PrIrBr (space group #164) by r2SCAN+D4 (remark: 4f moments left out) => magnetic moment per atom 0.00 μB per atom